the homogeneous gas reaction in which CuCl oxidatively adds H₂ to afford CuH₂Cl was studied in transition-state theory with Eckart tunneling on ωB97M-V//ωB97X-D3(BJ) (remark: this method missed its lab check on rates; needs a change of spin, so may be far slower; may be far slower at low pressure; a path in another spin may be far faster), where its log10 of the triplet-channel high-pressure limiting rate coefficient in cm³ molecule⁻¹ s⁻¹ at 100 °C equals -56.8, its log10 of the triplet-channel high-pressure limiting rate coefficient in cm³ molecule⁻¹ s⁻¹ at 200 °C equals -47.0, its log10 of the triplet-channel high-pressure limiting rate coefficient in cm³ molecule⁻¹ s⁻¹ at 300 °C equals -40.5 and its log10 of the triplet-channel high-pressure limiting rate coefficient in cm³ molecule⁻¹ s⁻¹ at 400 °C equals -35.9.
Within transition-state theory with Eckart tunneling on PBE0-D3(BJ)//ωB97X-D3(BJ), MoCl₄ + HI → MoCl₃I + HCl (gas-phase protonolysis) (remark: the same calculation in ωB97M-V missed its lab check on rates) is found to have a base-10 logarithm of the limiting high-pressure rate constant k_∞ in cm³ molecule⁻¹ s⁻¹ at 100 °C of -20.0, a base-10 logarithm of the limiting high-pressure rate constant k_∞ in cm³ molecule⁻¹ s⁻¹ at 200 °C of -18.4, a base-10 logarithm of the limiting high-pressure rate constant k_∞ in cm³ molecule⁻¹ s⁻¹ at 300 °C of -17.3 and a base-10 logarithm of the limiting high-pressure rate constant k_∞ in cm³ molecule⁻¹ s⁻¹ at 400 °C of -16.5.
the gas-phase reaction SiCl3(CH2CH2CH3) + Si(O)(OSiH3)3 → SiCl3(CHCH2CH3) + Si(OH)(OSiH3)3 (second reactant: a molecular model of a non-bridging oxygen, which is an Si-O radical; surface modeled: silica) was studied in transition-state theory with Eckart tunneling on PBE0-D3(BJ)//ωB97X-D3(BJ) (remark: not checked against measurements; overstated, as the saddle lies below the reactants), where its base-10 logarithm of the limiting high-pressure rate constant k_∞ in cm³ molecule⁻¹ s⁻¹ at 100 °C equals -13.1, its base-10 logarithm of the limiting high-pressure rate constant k_∞ in cm³ molecule⁻¹ s⁻¹ at 200 °C equals -14.0, its base-10 logarithm of the limiting high-pressure rate constant k_∞ in cm³ molecule⁻¹ s⁻¹ at 300 °C equals -14.6 and its base-10 logarithm of the limiting high-pressure rate constant k_∞ in cm³ molecule⁻¹ s⁻¹ at 400 °C equals -14.9.
Within transition-state theory with Eckart tunneling on PW6B95-D3(BJ)//ωB97X-D3(BJ) (ωB97X-V for some structures), the ligand redistribution MoOF₄(g) + AlH(CH₃)₂(g) → MoH(O)F₃(g) + Al(CH₃)₂F(g) (remark: not checked against measurements; in ωB97M-V at 300 °C it's limited by collisions, so only an upper bound; overstated, as the saddle lies below the reactants) is found to have a base-10 logarithm of the limiting high-pressure rate constant k_∞ in cm³ molecule⁻¹ s⁻¹ at 100 °C of -9.5, a base-10 logarithm of the limiting high-pressure rate constant k_∞ in cm³ molecule⁻¹ s⁻¹ at 200 °C of -9.4, a base-10 logarithm of the limiting high-pressure rate constant k_∞ in cm³ molecule⁻¹ s⁻¹ at 300 °C of -9.4 and a base-10 logarithm of the limiting high-pressure rate constant k_∞ in cm³ molecule⁻¹ s⁻¹ at 400 °C of -9.4.
the abstraction reaction WO₂Cl₂ + H → WO₂Cl + HCl in the gas phase was studied in transition-state theory with Eckart tunneling on PW6B95-D3(BJ)//ωB97X-D3(BJ) (remark: not checked against measurements; strong spin-orbit coupling is left out), where its base-10 logarithm of the limiting high-pressure rate constant k_∞ in cm³ molecule⁻¹ s⁻¹ at 100 °C equals -12.8, its base-10 logarithm of the limiting high-pressure rate constant k_∞ in cm³ molecule⁻¹ s⁻¹ at 200 °C equals -12.3, its base-10 logarithm of the limiting high-pressure rate constant k_∞ in cm³ molecule⁻¹ s⁻¹ at 300 °C equals -12.0 and its base-10 logarithm of the limiting high-pressure rate constant k_∞ in cm³ molecule⁻¹ s⁻¹ at 400 °C equals -11.7.
Within transition-state theory with Eckart tunneling on ωB97M-V//ωB97X-D3(BJ), the homogeneous gas reaction in which RhCl(PF₃)₂ oxidatively adds H₂ to afford RhH₂Cl(PF₃)₂ (remark: this method missed its lab check on rates; in ωB97M-V at 300 °C it's limited by collisions, so only an upper bound; overstated, as the saddle lies below the reactants; may be far slower at low pressure) is found to have a base-10 logarithm of the limiting high-pressure rate constant k_∞ in cm³ molecule⁻¹ s⁻¹ at 100 °C of -8.8, a base-10 logarithm of the limiting high-pressure rate constant k_∞ in cm³ molecule⁻¹ s⁻¹ at 200 °C of -8.8, a base-10 logarithm of the limiting high-pressure rate constant k_∞ in cm³ molecule⁻¹ s⁻¹ at 300 °C of -9.0 and a base-10 logarithm of the limiting high-pressure rate constant k_∞ in cm³ molecule⁻¹ s⁻¹ at 400 °C of -9.4.
Within transition-state theory with Eckart tunneling on CCSD(T)//ωB97X-D3(BJ), the gas-phase oxidative addition IrCl(CO)2 + NH3 → IrH(NH2)Cl(CO)2 (remark: the same calculation in ωB97M-V missed its lab check on rates; may be far slower at low pressure; the pair may be trapped as a complex; its basis overbinds saddles with such heavy atoms, so the barrier is probably too low) is found to have a base-10 logarithm of the limiting high-pressure rate constant k_∞ in cm³ molecule⁻¹ s⁻¹ at 100 °C of -15.9, a base-10 logarithm of the limiting high-pressure rate constant k_∞ in cm³ molecule⁻¹ s⁻¹ at 200 °C of -15.5, a base-10 logarithm of the limiting high-pressure rate constant k_∞ in cm³ molecule⁻¹ s⁻¹ at 300 °C of -15.2 and a base-10 logarithm of the limiting high-pressure rate constant k_∞ in cm³ molecule⁻¹ s⁻¹ at 400 °C of -14.9.
the ligand redistribution Nb(CH₃O)₅(g) + Si₂H₆(g) → NbH(CH₃O)₄(g) + CH₃OSiH₂SiH₃(g) was studied in transition-state theory with Eckart tunneling on ωB97M-V//ωB97X-D3(BJ) (remark: not checked against measurements), where its base-10 logarithm of the limiting high-pressure rate constant k_∞ in cm³ molecule⁻¹ s⁻¹ at 100 °C equals -19.9, its base-10 logarithm of the limiting high-pressure rate constant k_∞ in cm³ molecule⁻¹ s⁻¹ at 200 °C equals -19.0, its base-10 logarithm of the limiting high-pressure rate constant k_∞ in cm³ molecule⁻¹ s⁻¹ at 300 °C equals -18.4 and its base-10 logarithm of the limiting high-pressure rate constant k_∞ in cm³ molecule⁻¹ s⁻¹ at 400 °C equals -18.0.
Within transition-state theory with Eckart tunneling on r2SCAN-D4//ωB97X-D3(BJ), the gas-phase protolysis Pt(MeCp)(CH3)3 + N2H4 → Pt(NH2NH)(MeCp)(CH3)2 + CH4 (remark: the same calculation in ωB97M-V missed its lab check on rates) is found to have a base-10 logarithm of the limiting high-pressure rate constant k_∞ in cm³ molecule⁻¹ s⁻¹ at 100 °C of -35.8, a base-10 logarithm of the limiting high-pressure rate constant k_∞ in cm³ molecule⁻¹ s⁻¹ at 200 °C of -31.7, a base-10 logarithm of the limiting high-pressure rate constant k_∞ in cm³ molecule⁻¹ s⁻¹ at 300 °C of -28.8 and a base-10 logarithm of the limiting high-pressure rate constant k_∞ in cm³ molecule⁻¹ s⁻¹ at 400 °C of -26.7.
Within transition-state theory with Eckart tunneling on ωB97M-V//ωB97X-D3(BJ), the homogeneous gas reaction in which CuI oxidatively adds NH₃ to afford CuH(NH₂)I (remark: this method missed its lab check on rates; needs a change of spin, so may be far slower; may be far slower at low pressure; the pair may be trapped as a complex; a path in another spin may be far faster) is found to have a log10 of the triplet-channel high-pressure limiting rate coefficient in cm³ molecule⁻¹ s⁻¹ at 100 °C of -51.8, a log10 of the triplet-channel high-pressure limiting rate coefficient in cm³ molecule⁻¹ s⁻¹ at 200 °C of -43.5, a log10 of the triplet-channel high-pressure limiting rate coefficient in cm³ molecule⁻¹ s⁻¹ at 300 °C of -37.9 and a log10 of the triplet-channel high-pressure limiting rate coefficient in cm³ molecule⁻¹ s⁻¹ at 400 °C of -34.0.
the gas-phase reaction Ru(cymene) + Si(OH)4 → RuH(OSi(OH)3)(cymene) (second reactant: a molecular model of a silanol, in a model with no Si-H; surface modeled: silica; cymene: p-cymene) was studied in transition-state theory with Eckart tunneling on PBE0-D3(BJ)//ωB97X-D3(BJ) (ωB97X-V for some structures) (remark: not checked against measurements; another of the model's groups binds in the highest saddle, which may lie too low; needs a change of spin, so may be far slower; overstated, as the saddle lies below the reactants), where its log₁₀ k_∞ at 100 °C (singlet PES, k_∞ in cm³ molec⁻¹ s⁻¹) equals -13.2, its log₁₀ k_∞ at 200 °C (singlet PES, k_∞ in cm³ molec⁻¹ s⁻¹) equals -14.0, its log₁₀ k_∞ at 300 °C (singlet PES, k_∞ in cm³ molec⁻¹ s⁻¹) equals -14.6 and its log₁₀ k_∞ at 400 °C (singlet PES, k_∞ in cm³ molec⁻¹ s⁻¹) equals -14.9.
Rh(CH₂CHCH₂)(CO)₂ + N₂H₄ → Rh(NH₂NH)(CO)₂ + CH₃CHCH₂ (gas-phase protonolysis) was studied in transition-state theory with Eckart tunneling on r2SCAN-D4//ωB97X-D3(BJ) (remark: the same calculation in ωB97M-V missed its lab check on rates), where its base-10 logarithm of the limiting high-pressure rate constant k_∞ in cm³ molecule⁻¹ s⁻¹ at 100 °C equals -19.8, its base-10 logarithm of the limiting high-pressure rate constant k_∞ in cm³ molecule⁻¹ s⁻¹ at 200 °C equals -18.7, its base-10 logarithm of the limiting high-pressure rate constant k_∞ in cm³ molecule⁻¹ s⁻¹ at 300 °C equals -18.0 and its base-10 logarithm of the limiting high-pressure rate constant k_∞ in cm³ molecule⁻¹ s⁻¹ at 400 °C equals -17.4.
Within transition-state theory with Eckart tunneling on r2SCAN-D4//ωB97X-D3(BJ), the gas-phase reaction SiCl3(CH2CH2CH3) + SiF(OSiH3)3 → SiFCl2(CH2CH2CH3) + SiCl(OSiH3)3 (second reactant: a molecular model of a fluoride; surface modeled: silica) (remark: not checked against measurements) is found to have a base-10 logarithm of the limiting high-pressure rate constant k_∞ in cm³ molecule⁻¹ s⁻¹ at 100 °C of -40.3, a base-10 logarithm of the limiting high-pressure rate constant k_∞ in cm³ molecule⁻¹ s⁻¹ at 200 °C of -35.3, a base-10 logarithm of the limiting high-pressure rate constant k_∞ in cm³ molecule⁻¹ s⁻¹ at 300 °C of -32.0 and a base-10 logarithm of the limiting high-pressure rate constant k_∞ in cm³ molecule⁻¹ s⁻¹ at 400 °C of -29.7.
Within transition-state theory with Eckart tunneling on PW6B95-D3(BJ)//ωB97X-D3(BJ), the reaction GeCl₄(g) + SiH₄(g) → GeCl₃SiH₃(g) + HCl(g) (remark: not checked against measurements) is found to have a base-10 logarithm of the limiting high-pressure rate constant k_∞ in cm³ molecule⁻¹ s⁻¹ at 100 °C of -44.5, a base-10 logarithm of the limiting high-pressure rate constant k_∞ in cm³ molecule⁻¹ s⁻¹ at 200 °C of -37.7, a base-10 logarithm of the limiting high-pressure rate constant k_∞ in cm³ molecule⁻¹ s⁻¹ at 300 °C of -33.2 and a base-10 logarithm of the limiting high-pressure rate constant k_∞ in cm³ molecule⁻¹ s⁻¹ at 400 °C of -30.0.
AlF₃ + HCOOH → Al(HCOO)F₂ + HF (gas-phase protonolysis) was studied in transition-state theory with Eckart tunneling on ωB97M-V//ωB97X-D3(BJ) (remark: this method missed its lab check on rates; overstated, as the saddle lies below the reactants; the pair may be trapped as a complex), where its base-10 logarithm of the limiting high-pressure rate constant k_∞ in cm³ molecule⁻¹ s⁻¹ at 100 °C equals -9.4, its base-10 logarithm of the limiting high-pressure rate constant k_∞ in cm³ molecule⁻¹ s⁻¹ at 200 °C equals -9.5, its base-10 logarithm of the limiting high-pressure rate constant k_∞ in cm³ molecule⁻¹ s⁻¹ at 300 °C equals -9.9 and its base-10 logarithm of the limiting high-pressure rate constant k_∞ in cm³ molecule⁻¹ s⁻¹ at 400 °C equals -10.4.
Within transition-state theory with Eckart tunneling on PBE0-D3(BJ)//ωB97X-D3(BJ) (ωB97X-V for some structures), the reaction WOCl₄(g) + SiH₂Cl₂(g) → WO(SiHCl₂)Cl₃(g) + HCl(g) (remark: not checked against measurements) is found to have a base-10 logarithm of the limiting high-pressure rate constant k_∞ in cm³ molecule⁻¹ s⁻¹ at 100 °C of -31.9, a base-10 logarithm of the limiting high-pressure rate constant k_∞ in cm³ molecule⁻¹ s⁻¹ at 200 °C of -28.2, a base-10 logarithm of the limiting high-pressure rate constant k_∞ in cm³ molecule⁻¹ s⁻¹ at 300 °C of -25.8 and a base-10 logarithm of the limiting high-pressure rate constant k_∞ in cm³ molecule⁻¹ s⁻¹ at 400 °C of -24.0.
the gas-phase ligand exchange Pt(acac)2 + Si2H6 → PtH(acac) + CH3C(O)CHC(CH3)OSiH2SiH3 (acac: acetylacetonate) was studied in transition-state theory with Eckart tunneling on r2SCAN-D4//ωB97X-D3(BJ) (remark: not checked against measurements), where its base-10 logarithm of the limiting high-pressure rate constant k_∞ in cm³ molecule⁻¹ s⁻¹ at 100 °C equals -27.3, its base-10 logarithm of the limiting high-pressure rate constant k_∞ in cm³ molecule⁻¹ s⁻¹ at 200 °C equals -23.8, its base-10 logarithm of the limiting high-pressure rate constant k_∞ in cm³ molecule⁻¹ s⁻¹ at 300 °C equals -22.1 and its base-10 logarithm of the limiting high-pressure rate constant k_∞ in cm³ molecule⁻¹ s⁻¹ at 400 °C equals -20.8.
the abstraction GeCl₄(g) + CH₃(g) → GeCl₃(g) + CH₃Cl(g) was studied in transition-state theory with Eckart tunneling on PW6B95-D3(BJ)//ωB97X-D3(BJ), where its base-10 logarithm of the limiting high-pressure rate constant k_∞ in cm³ molecule⁻¹ s⁻¹ at 100 °C equals -20.0, its base-10 logarithm of the limiting high-pressure rate constant k_∞ in cm³ molecule⁻¹ s⁻¹ at 200 °C equals -18.4, its base-10 logarithm of the limiting high-pressure rate constant k_∞ in cm³ molecule⁻¹ s⁻¹ at 300 °C equals -17.3 and its base-10 logarithm of the limiting high-pressure rate constant k_∞ in cm³ molecule⁻¹ s⁻¹ at 400 °C equals -16.6.
the ligand redistribution MoF₆(g) + BH₃(g) → MoHF₅(g) + BH₂F(g) was studied in transition-state theory with Eckart tunneling on r2SCAN-D4//ωB97X-D3(BJ) (remark: not checked against measurements), where its base-10 logarithm of the limiting high-pressure rate constant k_∞ in cm³ molecule⁻¹ s⁻¹ at 100 °C equals -14.9, its base-10 logarithm of the limiting high-pressure rate constant k_∞ in cm³ molecule⁻¹ s⁻¹ at 200 °C equals -14.3, its base-10 logarithm of the limiting high-pressure rate constant k_∞ in cm³ molecule⁻¹ s⁻¹ at 300 °C equals -14.0 and its base-10 logarithm of the limiting high-pressure rate constant k_∞ in cm³ molecule⁻¹ s⁻¹ at 400 °C equals -13.7.
the gas-phase reaction Al(CH3)3 + Si(OOH)(OSiH3)3 → Al(OOSi(OSiH3)3)(CH3)2 + CH4 (second reactant: a molecular model of a hydroperoxide; surface modeled: silica) was studied in transition-state theory with Eckart tunneling on PBE0-D3(BJ)//ωB97X-D3(BJ) (remark: not checked against measurements; another of the model's groups binds in the highest saddle, which may lie too low; overstated, as the saddle lies below the reactants), where its base-10 logarithm of the limiting high-pressure rate constant k_∞ in cm³ molecule⁻¹ s⁻¹ at 100 °C equals -10.6, its base-10 logarithm of the limiting high-pressure rate constant k_∞ in cm³ molecule⁻¹ s⁻¹ at 200 °C equals -11.8, its base-10 logarithm of the limiting high-pressure rate constant k_∞ in cm³ molecule⁻¹ s⁻¹ at 300 °C equals -12.6 and its base-10 logarithm of the limiting high-pressure rate constant k_∞ in cm³ molecule⁻¹ s⁻¹ at 400 °C equals -13.1.
Within transition-state theory with Eckart tunneling on PW6B95-D3(BJ)//ωB97X-D3(BJ), MoCl₅ + (CH₃)₂NNH₂ → Mo(CH₃N(CH₃)NH)Cl₄ + HCl (protonolysis, gas phase) (remark: the same calculation in ωB97M-V missed its lab check on rates; overstated, as the saddle lies below the reactants) is found to have a base-10 logarithm of the limiting high-pressure rate constant k_∞ in cm³ molecule⁻¹ s⁻¹ at 100 °C of -10.4, a base-10 logarithm of the limiting high-pressure rate constant k_∞ in cm³ molecule⁻¹ s⁻¹ at 200 °C of -11.6, a base-10 logarithm of the limiting high-pressure rate constant k_∞ in cm³ molecule⁻¹ s⁻¹ at 300 °C of -12.3 and a base-10 logarithm of the limiting high-pressure rate constant k_∞ in cm³ molecule⁻¹ s⁻¹ at 400 °C of -12.7.
Within transition-state theory with Eckart tunneling on PBE0-D3(BJ)//ωB97X-D3(BJ), the gas-phase silylation Ir(acac)(cod) + Si2H6 → Ir(SiH3)(cod) + SiH3OC(CH3)(CHC(CH3)(O)) (acac: acetylacetonate, cod: 1,5-cyclooctadiene) (remark: not checked against measurements; a far lower saddle may exist) is found to have a base-10 logarithm of the limiting high-pressure rate constant k_∞ in cm³ molecule⁻¹ s⁻¹ at 100 °C of -24.8, a base-10 logarithm of the limiting high-pressure rate constant k_∞ in cm³ molecule⁻¹ s⁻¹ at 200 °C of -21.2, a base-10 logarithm of the limiting high-pressure rate constant k_∞ in cm³ molecule⁻¹ s⁻¹ at 300 °C of -19.6 and a base-10 logarithm of the limiting high-pressure rate constant k_∞ in cm³ molecule⁻¹ s⁻¹ at 400 °C of -18.9.
Within transition-state theory with Eckart tunneling on ωB97M-V//ωB97X-D3(BJ), the gas-phase oxidative addition Ni(CO)3 + H2 → NiH2(CO)3 (remark: this method missed its lab check on rates; may be far slower at low pressure) is found to have a base-10 logarithm of the limiting high-pressure rate constant k_∞ in cm³ molecule⁻¹ s⁻¹ at 100 °C of -33.9, a base-10 logarithm of the limiting high-pressure rate constant k_∞ in cm³ molecule⁻¹ s⁻¹ at 200 °C of -29.2, a base-10 logarithm of the limiting high-pressure rate constant k_∞ in cm³ molecule⁻¹ s⁻¹ at 300 °C of -26.1 and a base-10 logarithm of the limiting high-pressure rate constant k_∞ in cm³ molecule⁻¹ s⁻¹ at 400 °C of -23.9.
Within transition-state theory with Eckart tunneling on ωB97M-V//ωB97X-D3(BJ), the gas-phase reaction MoCl5 + Si(NH2)(OSiH3)3 → Mo(NH2)Cl4 + SiCl(OSiH3)3 (second reactant: a molecular model of an amino group on oxide; surface modeled: silicon oxynitride) (remark: not checked against measurements; overstated, as the saddle lies below the reactants) is found to have a base-10 logarithm of the limiting high-pressure rate constant k_∞ in cm³ molecule⁻¹ s⁻¹ at 100 °C of -18.0, a base-10 logarithm of the limiting high-pressure rate constant k_∞ in cm³ molecule⁻¹ s⁻¹ at 200 °C of -17.9, a base-10 logarithm of the limiting high-pressure rate constant k_∞ in cm³ molecule⁻¹ s⁻¹ at 300 °C of -17.8 and a base-10 logarithm of the limiting high-pressure rate constant k_∞ in cm³ molecule⁻¹ s⁻¹ at 400 °C of -17.7.
SiHCl₃ + N₂H₄ → SiCl₃NHNH₂ + H₂ (gas-phase protonolysis) was studied in transition-state theory with Eckart tunneling on r2SCAN-D4//ωB97X-D3(BJ) (remark: the same calculation in ωB97M-V missed its lab check on rates), where its base-10 logarithm of the limiting high-pressure rate constant k_∞ in cm³ molecule⁻¹ s⁻¹ at 100 °C equals -30.0, its base-10 logarithm of the limiting high-pressure rate constant k_∞ in cm³ molecule⁻¹ s⁻¹ at 200 °C equals -26.8, its base-10 logarithm of the limiting high-pressure rate constant k_∞ in cm³ molecule⁻¹ s⁻¹ at 300 °C equals -24.7 and its base-10 logarithm of the limiting high-pressure rate constant k_∞ in cm³ molecule⁻¹ s⁻¹ at 400 °C equals -23.1.
Within transition-state theory with Eckart tunneling on ωB97M-V//ωB97X-D3(BJ), the ligand redistribution Pt(CH₃)₂(CO)₂(g) + SiH₂Cl₂(g) → Pt(CH₃)Cl(CO)₂(g) + SiH₂ClCH₃(g) (remark: not checked against measurements; part of the path wasn't followed, so the barrier may be higher) is found to have a base-10 logarithm of the limiting high-pressure rate constant k_∞ in cm³ molecule⁻¹ s⁻¹ at 100 °C of -39.2, a base-10 logarithm of the limiting high-pressure rate constant k_∞ in cm³ molecule⁻¹ s⁻¹ at 200 °C of -34.3, a base-10 logarithm of the limiting high-pressure rate constant k_∞ in cm³ molecule⁻¹ s⁻¹ at 300 °C of -31.1 and a base-10 logarithm of the limiting high-pressure rate constant k_∞ in cm³ molecule⁻¹ s⁻¹ at 400 °C of -28.7.
the ligand redistribution GaF₃(g) + SiH₂Cl₂(g) → GaHF₂(g) + SiHCl₂F(g) was studied in transition-state theory with Eckart tunneling on PBE0-D3(BJ)//ωB97X-D3(BJ) (remark: not checked against measurements), where its base-10 logarithm of the limiting high-pressure rate constant k_∞ in cm³ molecule⁻¹ s⁻¹ at 100 °C equals -15.1, its base-10 logarithm of the limiting high-pressure rate constant k_∞ in cm³ molecule⁻¹ s⁻¹ at 200 °C equals -14.9, its base-10 logarithm of the limiting high-pressure rate constant k_∞ in cm³ molecule⁻¹ s⁻¹ at 300 °C equals -14.8 and its base-10 logarithm of the limiting high-pressure rate constant k_∞ in cm³ molecule⁻¹ s⁻¹ at 400 °C equals -14.7.
Within transition-state theory with Eckart tunneling on PBE0-D3(BJ)//ωB97X-D3(BJ), the ligand redistribution Rh(CH₂CHCH₂)₃(g) + BH₃(g) → RhH(CH₂CHCH₂)₂(g) + BH₂CH₂CHCH₂(g) (remark: not checked against measurements; a lower saddle may exist; overstated, as the saddle lies below the reactants) is found to have a base-10 logarithm of the limiting high-pressure rate constant k_∞ in cm³ molecule⁻¹ s⁻¹ at 100 °C of -14.7, a base-10 logarithm of the limiting high-pressure rate constant k_∞ in cm³ molecule⁻¹ s⁻¹ at 200 °C of -14.6, a base-10 logarithm of the limiting high-pressure rate constant k_∞ in cm³ molecule⁻¹ s⁻¹ at 300 °C of -14.5 and a base-10 logarithm of the limiting high-pressure rate constant k_∞ in cm³ molecule⁻¹ s⁻¹ at 400 °C of -14.4.
Within transition-state theory with Eckart tunneling on PW6B95-D3(BJ)//ωB97X-D3(BJ), the gas-phase abstraction Rh(EtCp)(chd) + H → Rh(cyclo[C(CH2CH2)CHCHCHCH])(chd) + H2 (chd: 1,3-cyclohexadiene) (remark: not checked against measurements; the pair may be trapped as a complex) is found to have a base-10 logarithm of the limiting high-pressure rate constant k_∞ in cm³ molecule⁻¹ s⁻¹ at 100 °C of -15.1, a base-10 logarithm of the limiting high-pressure rate constant k_∞ in cm³ molecule⁻¹ s⁻¹ at 200 °C of -14.3, a base-10 logarithm of the limiting high-pressure rate constant k_∞ in cm³ molecule⁻¹ s⁻¹ at 300 °C of -13.7 and a base-10 logarithm of the limiting high-pressure rate constant k_∞ in cm³ molecule⁻¹ s⁻¹ at 400 °C of -13.2.
the gas-phase reaction SiCl3(CH2CH2CH3) + Si(O)(OSiH3)3 → SiCl3(CH2CH2CH2) + Si(OH)(OSiH3)3 (second reactant: a molecular model of a non-bridging oxygen, which is an Si-O radical; surface modeled: silica) was studied in transition-state theory with Eckart tunneling on PBE0-D3(BJ)//ωB97X-D3(BJ) (remark: not checked against measurements; overstated, as the saddle lies below the reactants), where its base-10 logarithm of the limiting high-pressure rate constant k_∞ in cm³ molecule⁻¹ s⁻¹ at 100 °C equals -13.7, its base-10 logarithm of the limiting high-pressure rate constant k_∞ in cm³ molecule⁻¹ s⁻¹ at 200 °C equals -14.5, its base-10 logarithm of the limiting high-pressure rate constant k_∞ in cm³ molecule⁻¹ s⁻¹ at 300 °C equals -15.0 and its base-10 logarithm of the limiting high-pressure rate constant k_∞ in cm³ molecule⁻¹ s⁻¹ at 400 °C equals -15.4.
the reaction AlH(CH₃)₂(g) + SiHCl₃(g) → AlH(SiCl₃)(CH₃)(g) + CH₄(g) was studied in transition-state theory with Eckart tunneling on r2SCAN-D4//ωB97X-D3(BJ) (remark: not checked against measurements), where its base-10 logarithm of the limiting high-pressure rate constant k_∞ in cm³ molecule⁻¹ s⁻¹ at 100 °C equals -27.3, its base-10 logarithm of the limiting high-pressure rate constant k_∞ in cm³ molecule⁻¹ s⁻¹ at 200 °C equals -24.7, its base-10 logarithm of the limiting high-pressure rate constant k_∞ in cm³ molecule⁻¹ s⁻¹ at 300 °C equals -22.9 and its base-10 logarithm of the limiting high-pressure rate constant k_∞ in cm³ molecule⁻¹ s⁻¹ at 400 °C equals -21.6.
the gas-phase ligand exchange Ru(CH3)Cp(CO)2 + AlH3 → RuH(CH3)(CO)2 + AlH2Cp was studied in transition-state theory with Eckart tunneling on PW6B95-D3(BJ)//ωB97X-D3(BJ) (remark: not checked against measurements; in ωB97M-V at 300 °C it's limited by the products' separation, so only an upper bound), where its base-10 logarithm of the limiting high-pressure rate constant k_∞ in cm³ molecule⁻¹ s⁻¹ at 100 °C equals -25.2, its base-10 logarithm of the limiting high-pressure rate constant k_∞ in cm³ molecule⁻¹ s⁻¹ at 200 °C equals -21.1, its base-10 logarithm of the limiting high-pressure rate constant k_∞ in cm³ molecule⁻¹ s⁻¹ at 300 °C equals -18.5 and its base-10 logarithm of the limiting high-pressure rate constant k_∞ in cm³ molecule⁻¹ s⁻¹ at 400 °C equals -17.0.